Computed values

PET-MAD-S 1.6 (machine-learned potential) predicts that SnSbSe (Pmn21, No. 31) has a GH of 12.91 GPa, an E_VRH of 34.88 GPa, a Poisson's ratio from the Hill-averaged bulk and shear moduli of 0.351, a longitudinal acoustic velocity (polycrystalline average) of 3.136 km/s, a speed of sound (shear waves, polycrystal) of 1.502 km/s and an elastic Debye temperature θD of 160.2 K.
LDA+U gives Ba2AgO2F (R-3m, No. 166) a GH of 13.71 GPa, an E_VRH of 38.16 GPa, an elastic stiffness constant C11 of 93.15 GPa, an elastic stiffness constant C12 of 61.73 GPa, an elastic stiffness constant C13 of 50.49 GPa and an elastic stiffness constant C33 of 55.09 GPa.
PET-OMAD-S (machine-learned potential) gives Au2In2Sb (P-3m1, No. 164) a GH of 8.14 GPa, an E_VRH of 23.55 GPa, an elastic stiffness constant C11 of 83.13 GPa, an elastic stiffness constant C12 of 71.67 GPa, an elastic stiffness constant C13 of 63.69 GPa and an elastic stiffness constant C33 of 86.52 GPa.
DFT (LDA) predicts that Ba6SnGeO2 (Fm-3m, No. 225) has a GH of 29.15 GPa, an E_VRH of 72.35 GPa, a Γ-point frequency of the computational cell's topmost phonon branch of 329.4 cm^-1, a Poisson's ratio from the Hill-averaged bulk and shear moduli of 0.241, a longitudinal acoustic velocity (polycrystalline average) of 3.834 km/s and a speed of sound (shear waves, polycrystal) of 2.239 km/s.